Simulation summary

CdHfZn in I4mm, no. 107 | PBEsol | elastic Debye temperature θD: 262.8 K
RuNiGe2 in P4/mmm, no. 123 | PBEsol | elastic Debye temperature θD: 313.7 K
Ag2SnS2Te in Cmc21 | SevenNet-0+D3(BJ) (machine-learned potential) | elastic Debye temperature θD: 100.6 K
Na4RaP2 in R-3m, no. 166 | PBEsol | elastic Debye temperature θD: 260.4 K
CdSc2S4 in P-42m, no. 111 | N12 | elastic Debye temperature θD: 221.5 K
WRu3 in I4/mmm, no. 139 | PBEsol | elastic Debye temperature θD: 493.8 K
Ti2TaGe in Fm-3m | PBEsol | elastic Debye temperature θD: 331.0 K
VW3 in P4/mmm, no. 123 | PBEsol | elastic Debye temperature θD: 384.6 K
MoMnAl in I4mm, no. 107 | PBEsol | elastic Debye temperature θD: 558.9 K
SnGeHfO6 in P312, no. 149 | PBEsol | elastic Debye temperature θD: 535.8 K
RbKLiAs in P21/m | PBEsol | elastic Debye temperature θD: 185.8 K
CaSnSeO6 in P312, no. 149 | LDA | elastic Debye temperature θD: 491.4 K
Ba2Ag6SnPb in Amm2, no. 38 | SevenNet-0 (machine-learned potential) | elastic Debye temperature θD: 135.8 K
CdAlGaSe3Te in P1 | PET-OMat-S (machine-learned potential) | elastic Debye temperature θD: 207.6 K
Li2AlIrO4 in P2/m, no. 10 | N12 | elastic Debye temperature θD: 525.3 K
Na2PbCdCl6 in R3, no. 146 | PBEsol | elastic Debye temperature θD: 180.0 K